DFT results

Formula  Case  Theory  Remark  Preferred charge state for a Fermi level at the valence band top of amorphous La2O3 [e]  q at E_F = E_CBM of amorphous La2O3 [e]
interstitial-type O defect near the boundary of non-crystalline La2O3 on non-crystalline SiO2  3.3 Å from interface 1 in a-La2O3, coordinated by 3 La and 1 O in the 0 charge state and by 4 La in the -2 charge state  r²SCAN  one site in one model; shallow levels aren't counted; the defect moves or rebonds away from this site  0.00  -2